DFT results

formula & space group & system & theory & remark & ⟨d(P–O)⟩ (4 neighbors, defect P with the smaller minimum P–O distance) [Å] & average distance to 3 neighbouring O atoms from the defect P whose closest O is further away [Å] & net integrated spin magnetization [Bohr magnetons] \\
\hline
ZrSiO4 & I41/amd, #141 & defect pair of Si-site P and Si-site P, charge state 0, Cs symmetry & DFT-r2SCAN & the structure may be metastable in r2SCAN & 1.540 & 1.578 & 0 \\